1. Al5InP5Sb (Cm, No. 8): r2SCAN volume 23 Å³ per atom
2. NiLaBaSbO6 (Cm, No. 8), at 2 GPa: HSE06 volume 13 Å³ per atom
3. Zn3Hg2MgTe6 (P3m1, No. 156), (10-10)-plane biaxial strain: -3.6%: HSE06 electron effective mass 0.09 electron masses
4. MnCrTa2 (Fm-3m, No. 225): WC density of states within about 0.2 eV of the Fermi level 0.770 states/eV per atom, mean Fermi velocity 3.928 10⁵ m/s
5. Rh3Pt2 (R-3m): PBEsol volume 14 Å³ per atom
6. Cr3S4 (R-3, No. 148): SevenNet-0 (machine-learned potential) elastic constant C44 29.56 GPa, Poisson's ratio (Hill average) 0.229, longitudinal speed of sound in a polycrystal 4.406 km/s, transverse speed of sound in a polycrystal 2.612 km/s, elastic Debye temperature 329.7 K
7. Ni2GdP2 (I4/mmm, No. 139): PBEsol magnetic moment 1.4 μB per atom
8. In6Mg2N (Fm-3m, No. 225): r2SCAN formation energy 0.2 eV per atom
9. InAl3As2P2 (P3m1), -1% uniaxial strain along [11-20]: GFN1-xTB (tight binding) energy relative to the unstrained cell 0.526 meV/atom, uniaxial stress, positive in tension -0.758 GPa
10. VGaSe4 (P1, No. 1): PBEsol density of states within about 0.4 eV of the Fermi level 0.549 states/eV per atom, spin polarisation near the Fermi level 7.12 %, largest spin moment on one atom 0.640 μB, energy relative to the Pnc2 order -2.518 meV/atom
11. Ag2PdMg4 (R-3m, No. 166): MS2 density of states within about 0.2 eV of the Fermi level 0.356 states/eV per atom
12. spinel Ga2ZnO4, (001)-plane biaxial strain: +0.5%: PET-OMAD-S (machine-learned potential) volume 10 Å³ per atom